Ir3CeB2 (space group P6/mmm, no. 191), with the lattice vectors of LuIr3B2
functional: DFT (PBEsol)
remark: doubtful
DOS within ~0.2 eV of E_F: 0.715 states/eV per atom

Ag3Pd (space group Pnnm, no. 58)
functional: DFT (PBE)
DOS within ~0.2 eV of E_F: 0.352 states/eV per atom

Sn2S2SeTe (space group P3m1, no. 156)
functional: r²SCAN+rVV10
DOS within ~0.2 eV of E_F: 0.214 states/eV per atom

PtNiPdFe (space group P4/mmm, no. 123)
functional: DFT (PBEsol)
DOS within ~0.2 eV of E_F: 0.942 states/eV per atom
spin polarization P close to the Fermi level: -58.94 %
maximum local spin moment: 3.087 μB

B2 AlNi (space group Pm-3m, no. 221), -0.75% biaxial strain parallel to (111)
functional: DFT (PBEsol)
DOS within ~0.2 eV of E_F: 0.408 states/eV per atom
mean Fermi speed: 7.074 10⁵ m/s
E_strained − E_unstrained: 1.831 meV atom⁻¹
average in-plane stress (tensile positive): -2.961 GPa

TaNbN2 (space group P-3m1, no. 164), with the lattice vectors of HfTaN2
functional: DFT-LDA
DOS within ~0.2 eV of E_F: 0.352 states/eV per atom
mean Fermi speed: 3.951 10⁵ m/s

HfSe2 (space group P63/mmc, no. 194)
functional: LDA+SOC
remark: doubtful
DOS within ~0.2 eV of E_F: 0.203 states/eV per atom

Li6FePb2 (space group P-62m)
functional: DFT (PBEsol)
DOS within ~0.2 eV of E_F: 0.814 states/eV per atom
spin polarization P close to the Fermi level: -65.41 %
maximum local spin moment: 2.772 μB

PbVN2 (space group R-3m), at 12 GPa
functional: RPBE
DOS within ~0.2 eV of E_F: 0.376 states/eV per atom
mean Fermi speed: 4.165 10⁵ m/s

1T-WS2, P = 0.5 GPa
functional: rev-vdW-DF2
DOS within ~0.2 eV of E_F: 0.377 states/eV per atom
mean Fermi speed: 4.461 10⁵ m/s
enthalpy difference with respect to the R3m structure: 289.3 meV atom⁻¹

Mn2Y2N3Cl3 (space group P-6m2, no. 187)
functional: DFT (r2SCAN)
DOS within ~0.2 eV of E_F: 0.135 states/eV per atom
maximum local spin moment: 3.970 μB

Sn2Zn2Ti2Zr (space group Fmmm, no. 69)
functional: DFT (r2SCAN)
remark: doubtful: the average over energy may be far from the value at the Fermi level itself, and can even change the other way
DOS within ~0.2 eV of E_F: 0.648 states/eV per atom

PdPtGeSi (space group P21/m, no. 11)
functional: optB88-vdW
DOS within ~0.2 eV of E_F: 0.291 states/eV per atom

BiGaPt2 (space group Pmmn, no. 59), biaxially strained by -3% in the (001) plane, cell otherwise fixed
functional: DFT (PBEsol)
DOS within ~0.2 eV of E_F: 0.361 states/eV per atom
E_strained − E_unstrained: 40.33 meV atom⁻¹
average in-plane stress (tensile positive): -11.78 GPa

Fe3Rh3AsP2 (space group Pm), +0.75% uniaxial strain along [010]
functional: DFT (PBE)
DOS within ~0.2 eV of E_F: 0.701 states/eV per atom
spin polarization P close to the Fermi level: -76.29 %
maximum local spin moment: 2.425 μB
E_strained − E_unstrained: 0.290 meV atom⁻¹
σ_uniaxial (tensile > 0): 0.772 GPa

ReWSe4 (space group P-6m2, no. 187)
functional: DFT (PBEsol)
DOS within ~0.2 eV of E_F: 0.616 states/eV per atom
maximum local spin moment: 0.000 μB

Nb4TaC5 (space group P-6m2, no. 187)
functional: DFT (PBEsol)
DOS within ~0.2 eV of E_F: 0.799 states/eV per atom

SnSbCl (space group P3m1, no. 156)
functional: SCAN
remark: doubtful
DOS within ~0.2 eV of E_F: 0.208 states/eV per atom

GaN (space group P-6m2, no. 187)
functional: DFT (PBEsol)
DOS within ~0.2 eV of E_F: 0.265 states/eV per atom
mean Fermi speed: 5.012 10⁵ m/s
ΔE relative to the WZ phase: 926.0 meV atom⁻¹

Nb4AsP3 (space group Pmm2), +2% biaxial strain in the (001) plane, other dimensions held
functional: DFT-LDA
DOS within ~0.2 eV of E_F: 0.161 states/eV per atom

HfTiSSe3 (space group P3m1), at 3 GPa
functional: DFT (PBE)
remark: doubtful
DOS within ~0.2 eV of E_F: 0.207 states/eV per atom

Ru5Mo (space group Cm, no. 8)
functional: DFT (PBEsol)
DOS within ~0.2 eV of E_F: 0.841 states/eV per atom

FeNiPBr, two-dimensional structure, +1.6% in-plane uniaxial strain perpendicular to the shortest lattice vector
functional: DFT (PBEsol)
DOS within ~0.2 eV of E_F: 0.633 states/eV per atom
E_strained − E_unstrained: 1.680 meV atom⁻¹
in-plane uniaxial stress (+ tensile, − compressive): 1.026 N/m

Al3PNSb (space group Imm2, no. 44), with the lattice vectors of Ga3PNSb
functional: DFT (PBE)
DOS within ~0.2 eV of E_F: 0.226 states/eV per atom

SnAuCuPd (space group Pmm2, no. 25)
functional: DFT (PBE)
DOS within ~0.2 eV of E_F: 0.381 states/eV per atom

Cu2Sc (space group I4/mmm, no. 139)
functional: PBEsol+SOC
DOS within ~0.2 eV of E_F: 0.392 states/eV per atom
mean Fermi speed: 4.999 10⁵ m/s

NiVP (space group F-43m, no. 216), +3.6% [001]/[110] shear strain
functional: DFT (PBE)
DOS within ~0.2 eV of E_F: 0.850 states/eV per atom
mean Fermi speed: 1.802 10⁵ m/s
spin polarization P close to the Fermi level: 57.16 %
maximum local spin moment: 1.500 μB

GaNbS4 (space group P-6m2)
functional: r²SCAN+rVV10
DOS within ~0.2 eV of E_F: 0.982 states/eV per atom

MnP-type NiSi, +0.8% biaxial strain parallel to (001)
functional: DFT (PBE)
remark: doubtful: the k-mesh, or the interpolation on it, may be too coarse
DOS within ~0.2 eV of E_F: 0.261 states/eV per atom

Cd7Sn (space group P4/mmm), +4.5% shear strain between [001] and [100]
functional: DFT (PBEsol)
DOS within ~0.2 eV of E_F: 0.352 states/eV per atom
shear component of the stress tensor: -0.320 GPa

CuCdSSe (space group P3m1, no. 156), P = 4 GPa
functional: DFT-LDA
DOS within ~0.2 eV of E_F: 0.573 states/eV per atom
mean Fermi speed: 3.768 10⁵ m/s

Cu2NiRu2 (space group Immm, no. 71), with the lattice vectors of Co2NiCu2
functional: DFT (PBEsol)
DOS within ~0.2 eV of E_F: 0.654 states/eV per atom